rev-vdW-DF2 with HSE06 band edges gives Y on B's site in BN in F-43m (with the pure elements as reservoirs) (remark: not converged with the cell's size; not checked against measurements) a defect formation enthalpy with the Fermi energy at midgap of 9.70 eV and a ground-state defect charge for EF − EV = Eg/2 of 0.00 e.

ωB97M-V//r2SCAN+rVV10 predicts that the etch reaction YF3(s) + 3 Hacac(g) → Y(acac)3(g) + 3 HF(g) of bulk YF3 in Pnma (remark: only r2SCAN+rVV10 has a lab check's verdict) has a net reaction energy per atom removed of 3.19 eV.

r2SCAN meta-GGA gives an O atom (bonded to 2 In, 1 Ga and 1 Zn; 3.33 Å from the defect) at interstitial H (charge -1; as a hydroxyl; nearest metals Zn at 2.3 Å, Ga at 2.4 Å, Zn at 2.6 Å, Ga at 2.7 Å and Zn at 2.7 Å) in amorphous InGaZnO4 (a-InGaZnO4) (remark: not checked against measurements; a learned potential made the glass; the structure isn't a minimum in HSE06; it may ionize in a larger cell; metals trap two of the electrons, and in HSE06 such forms are almost never as stable as charge +1; includes a lasting rearrangement of the glass; without the cell's charged background, about 0.2 eV higher per unit of positive charge; with the core hole its sign may differ) an O 1s binding energy shift in the initial-state approximation, relative to the O mean in the pristine film of 0.34 eV and an initial-state ΔBE(O 1s) vs. the same atom without the defect of 0.09 eV.

HSE06 hybrid DFT predicts that substrate-free 1L-InSe with one adsorbed N atom (remark: the same atoms are lower as another defect; such sites, shapes and spins missed their lab check) has a Bader charge of N for the defect in charge state 0 of -0.94 e, a total spin magnetization for charge state -1 of 0.0 Bohr magnetons, a shortest N–Se bond length, charge state -1 of 1.75 Å, a vertical height of N above the outermost atomic layer of the monolayer, charge state -1 of 0.58 Å and a Bader charge of N for the defect in charge state -1 of -1.22 e.

rev-vdW-DF2 gives atomic F adsorbed on Ru/Si-terminated CsCl-type RuSi(110) (remark: this method missed its lab check on binding energies) a free energy of adsorption with harmonic vibrational contributions at 200 °C and 10 Pa of -3.69 eV, a free energy of adsorption with harmonic vibrational contributions at 300 °C and 10 Pa of -3.49 eV and a free energy of adsorption with harmonic vibrational contributions at 400 °C and 10 Pa of -3.28 eV.

r2SCAN+rVV10 predicts that the H interstitial in hexagonal CdS has a Bader charge of the H atom in charge state +1 of -0.02 e and a Bader charge of the H atom in charge state -1 of -0.48 e.

optB88-vdW//r2SCAN+rVV10 predicts that the reaction AlMe3 → AlMe2* + Me* (AlMe3 = trimethylaluminium) at a full inhibitor layer of butanethiol (bound by BuSH → C4H9S* + ½ H2; 5.7 per nm²) on bare Ru(0001) (1.57 nm² cell) (remark: not checked against measurements; the inhibitors move aside, over an unknown barrier; the top may be a constrained point on the way into the layer) has a ΔETS (vs. separated reactants) of 1.54 eV.

r2SCAN on HSE06 geometries gives a pair made of a missing N atom and a Mg-on-Ga substitution in wurtzite GaN (charge +1, spin 1/2, about Cs symmetry, nucleus: Ga with 3 N at 1.89 Å, 3.55 Å from the atom with the most spin) (remark: this charge is never the stable one; the isotropic part lacks core polarization; in a test radical the isotropic part was over 25% off the all-electron value) a Fermi contact term for ⁶⁹Ga of 0.37 MHz and a dipolar hyperfine coupling T(⁶⁹Ga) (A∥ = A_iso + 2T) of 23.2 MHz.

rev-vdW-DF2 gives the reaction HfBr* → Hf* + Br* on Si-terminated HfSi(210) (axes b < c < a) (remark: this method puts whole depositions too far uphill) a ΔrE for separately adsorbed species of 0.97 eV.

r2SCAN-D4//ωB97X-D3(BJ) predicts that gaseous SrCp2 (name: bis(cyclopentadienyl)strontium) (remark: not checked against measurements) has an ionization energy without geometry relaxation of 7.33 eV, an adiabatic ionization energy of 7.10 eV, an AEA of 0.40 eV and a vertical detachment energy (VDE) of the anion of 0.48 eV.

HSE06 hybrid DFT predicts that a native Ga interstitial in beta-Ga2O3 in C2/m, no. 12 (total magnetic moment 0 μB for q = +3 and 1 μB for q = +2) (remark: one charge is never the lowest (negative U); the host also self-traps holes; from an extrapolated curve; such barriers missed their lab check, and real ones can be far lower) has a Marcus barrier height for hole trapping at the defect with charge +2 of 0.76 eV.

rev-vdW-DF2 gives the band of the N-C stretch of CH2 bonded to C and N (mixed with the N-C stretch of CH3 bonded to N; skeletal bend at Hf bonded to two N and two O; 2 modes per cell) at the reacting site after the step O-H* + O-Hf(NEtMe)3* → (O)2Hf(NEtMe)2* + HNEtMe (earlier: Hf(NEtMe)4 binds at O-H and loses NEtMe as HNEtMe) on amorphous SiO2 with 4.1 OH per nm² (1.5 nm² cell) (remark: not checked against measurements; one small patch, and a learned potential made the glass; the product may have lower forms) an out-of-plane IR intensity per cell of 6.2 km/mol.

ωB97M-V//ωB97X-D3(BJ) predicts that gaseous RuI(CO) (name: carbonyliodoruthenium) (remark: not checked against measurements; a ground state's spin is unsure) has an ionization energy without geometry relaxation of 8.48 eV, an adiabatic ionization energy of 8.10 eV and an AEA of 2.58 eV.

PBEsol ΔSCF on r2SCAN geometries predicts that an O atom (bonded to 2 Hf at 1.98 to 2.04 Å and 1 Ti at 2.22 Å; 2.2 Å into the amorphous HfO2 from the electrode's outer plane) in a stack of TiN(001)/amorphous HfO2/TiN(001) (remark: atoms' shifts narrowly missed their lab check; one small model of the interface; the stack has a lower, rebuilt form; the shift's zero is unsure by a few tenths of an eV) has an O 1s binding energy shift relative to the average in amorphous HfO2 at 3 to 5.5 Å from the metal of -0.31 eV, an initial-state part of the O 1s XPS chemical shift, measured from the mean peak position 3–5.5 Å away from the metal in the amorphous HfO2 of -0.07 eV and a final-state term of ΔEB(O 1s) relative to the mean line 3–5.5 Å from the metal in a-HfO2 of -0.24 eV.

r2SCAN meta-GGA gives an O atom (bonded to 3 In; 2.99 Å from the defect) at an O vacancy (charge +2; the missing O was bonded to 3 In; nearest metals In at 1.7 Å, In at 2.3 Å, In at 2.4 Å, In at 3.1 Å and In at 3.3 Å) in amorphous In-Ga-Zn oxide (In:Ga:Zn = 10:1:1) (remark: such values missed their lab check; a learned potential made the glass; includes a lasting rearrangement of the glass) an electric quadrupole coupling constant C_Q of the O-17 nucleus of 3.67 MHz and a quadrupolar asymmetry of 0.88.

HSE06 on r2SCAN+rVV10 geometries predicts that vacancy-compensated La-doped Hf0.5Zr0.5O2 in the antipolar Pbca structure, 6.25% La on cation sites, 1.56% V_O on O sites (coherent with the (111) plane of the polar phase at +3% biaxial strain, in its own most stable orientation, one SQS supercell (Hf15Zr15La2O63)) (remark: not checked against measurements) has an energy relative to the polar o-phase (Pca2_1) film of -6.4 meV per formula unit.

r2SCAN on HSE06 geometries predicts that a pair made of the F interstitial and an Au substitutional in diamond cubic Si (charge 0, spin 1, about Cs symmetry, nucleus: Au with 5 Si at 2.41 to 2.96 Å and 1 F at 2.50 Å, part of the defect, 2.41 Å from the atom with the most spin) (remark: the ground state is unsure) has a ∫(ρ↑ − ρ↓) dV over the atom's Voronoi cell of 0.248 electrons.

scalar-relativistic CCSD(T) predicts that a pair of neutral C and Mg atoms in vacuum (lowest-lying state found, central collision (b = 0), energy in the centre-of-mass frame) (remark: not checked against measurements) has a distance of closest approach at 1 eV of 1.579 Å, a distance of closest approach at 3 eV of 1.466 Å, a distance of closest approach at 10 eV of 1.245 Å, a distance of closest approach at 30 eV of 0.936 Å, a distance of closest approach at 100 eV of 0.646 Å and a distance of closest approach at 300 eV of 0.4488 Å.

rev-vdW-DF2//r2SCAN+rVV10 predicts that an inhibitor layer of hexafluoroacetylacetone (enol) (bound by Hhfac + OH* → C5HO2F6* + H2O) on non-crystalline Al2O3 with 7.2 surface OH groups per square nanometer (1.11 nm² of surface per supercell) (remark: r2SCAN+rVV10 missed its lab check on layers' densities and losses; one patch of a glass that a learned potential made; the slab has a lower form) has a coverage-dependent reaction energy per added molecule (0 to 0.9 molecules per nm²) of -0.71 eV, a coverage-dependent reaction energy per added molecule (0.9 to 1.8 molecules per nm²) of -0.90 eV, a coverage-dependent reaction energy per added molecule (1.8 to 2.7 molecules per nm²) of 0.32 eV and a coverage-dependent reaction energy per added molecule (2.7 to 3.6 molecules per nm²) of 1.85 eV.

one-shot HSE06 on r2SCAN+rVV10 orbitals and geometries gives a free-standing (0001) film of 5 cation layers cut from layered hexagonal (P63/mmc) AlN (hkl relative to a 3.3 Å × 3.3 Å × 4.1 Å cell, unpassivated) (remark: not checked against measurements) a surface formation energy (mean of both faces) of 0.89 J m-2, an E − E_bulk(wurtzite, P63mc) of 434.6 meV per cation and an energy of the crystal that it was cut from relative to the bulk wurtzite (P63mc) phase of 227.3 meV per cation.

HSE06 on r2SCAN+rVV10 geometries predicts that (Ga, Li) co-doped rutile TiO2 (1 Ti-site Ga and 1 interstitial Li in 8 f.u.) (lowest-energy config. found, stress = 0, SG P-1) (remark: not checked against measurements) has a calculated electronic band gap of 3.69 eV.

r2SCAN + a Boltzmann size-effect model gives Pd2In3 in P-3m1 ((10-10) top surface, current in that plane and perpendicular to [-12-10], single crystal with fully diffuse surfaces) (remark: not checked against measurements; its bulk resistivity comes from a calculation that missed its lab check) a 295 K resistivity of a 5 nm-thick film of 24.4 μΩ cm, a 295 K resistivity of a 10 nm-thick film of 18.9 μΩ cm and a 295 K resistivity of a 20 nm-thick film of 15.5 μΩ cm.

ωB97M-V//ωB97X-D3(BJ) predicts that the gas-phase dissociative ionization e⁻ + RuCp(CO) → Ru(CO) + Cp⁺ + 2 e⁻ (remark: not checked against measurements) has a thermodynamic threshold energy at 0 K of 11.88 eV.

rev-vdW-DF2 predicts that Al3 cluster adsorbed on the clean (-111) surface of monoclinic HfO2 (putative global minimum, unreacted with the surface) (remark: the same calculation in r2SCAN+rVV10 missed its lab check; rests on an intact structure that is metastable against reacting with the surface) has a binding energy per atom relative to isolated adatoms (positive = bound) of 0.30 eV and a dissociation energy for loss of one atom as an isolated adatom of 0.72 eV.

HSE06 on r2SCAN+rVV10 geometries gives polar orthorhombic (Pca21) HfO2 with La on 6.25% of the cation sites, Ce on 3.12% of the cation sites and compensating vacancies on 1.56% of the O sites (stress-free, one quasi-random Hf29La2CeO63 cell, uniform polarization reversal with the polar and spacer layers swapping roles) (remark: another path to the same state is lower) a calculated electronic band gap (at the transition state) of 4.04 eV.

PBEsol (partly with r2SCAN force constants) + T-matrix and Boltzmann transport gives an I substitutional in C in Fd-3m, no. 227 (defect charge +1, carrier-phonon scattering not included) (remark: the same calculation in r2SCAN missed its lab check on dopants that give free carriers; from a small supercell, whose images affect the defect strongly; the force constants are rough) a defect density threshold for 10% suppression of κph at room temperature of 8.5e+17 per cm³ and a defect density threshold for 50% suppression of κph at room temperature of 1.3e+19 per cm³.

r2SCAN+rVV10 + harmonic transition-state theory on rescaled r2SCAN geometries and vibrations predicts that H diffusing interstitially in RuAl in Pm-3m, no. 221 (over-barrier hopping only) (remark: not checked against measurements) has a log10 diffusivity (m²/s, T = 100 °C) of -8.7, a log10 diffusivity (m²/s, T = 400 °C) of -7.8, a log10 diffusivity (m²/s, T = 800 °C) of -7.3, an apparent activation energy of the diffusion coefficient at 400 °C of 0.15 eV and a log10 of the diffusion pre-exponential factor D0 (m²/s) at 400 °C of -6.6.

scalar-relativistic PBE0 predicts that a pair of neutral Ag and W atoms in vacuum (lowest electronic state obtained, classical binary collision, repulsive part of the potential only, energy in the centre-of-mass frame) (remark: not checked against measurements) has a momentum-transfer cross section at 100 eV of 5.14 Å², a momentum-transfer cross section at 300 eV of 3.37 Å², a momentum-transfer cross section at 1000 eV of 1.99 Å² and a momentum-transfer cross section at 3000 eV of 1.13 Å².

r2SCAN + T-matrix and Boltzmann transport predicts that a Sn-on-Ge substitution in zinc blende GeSi (RTA, T = 300 K, defect concentration 1×10²⁰ cm⁻³, charge state 0, ordered model) (remark: this method missed its lab check; the real, disordered material conducts heat much less well) has a phonon frequency f_50 at 50% of the accumulated κph of 1.7 THz and a phonon MFP at 50% thermal conductivity accumulation of 930 nm.

HISS predicts that a near-interface N dangling bond back-bonded to three Ga for SiO2 on polar Al0.25Ga0.75N faces (1.0 Å into the Al0.25Ga0.75N from interface 2, the N face, (000-1), of Al0.25Ga0.75N against SiO2, total charge 0, reaction: N• + H2 → N-H + H) (remark: one path at one site in one model; not checked against measurements) has an EIS relative to neutral DB + H2(g) of 0.75 eV, a relative energy of the transition state (zero: separated neutral dangling bond and H2 gas molecule) of 1.29 eV, a final-state energy, EFS, with the bare neutral dangling bond and H2 in the gas phase as the energy zero of 0.18 eV and a total-energy change from separated reactants to separated products of -0.15 eV.

PBE0-D3(BJ)//ωB97X-D3(BJ) gives gaseous TaH2Cl⁻ (quartet, anion of: chlorodihydridotantalum) (remark: a ground state's spin is unsure) an Eel(doublet) − Eel(quartet) of 0.30 eV.

scalar-relativistic Hartree-Fock gives a pair of neutral Si and Ba atoms in vacuum (lowest potential curve found, separated-atom asymptote set to zero) (remark: not checked against measurements) an interatomic potential at 0.25 Å of 8194.6 eV, an interatomic potential at 0.3 Å of 5462.9 eV, an interatomic potential at 0.35 Å of 3732.5 eV, an interatomic potential at 0.4 Å of 2615.5 eV, an interatomic potential at 0.45 Å of 1898.2 eV and an interatomic potential at 0.5 Å of 1424.0 eV.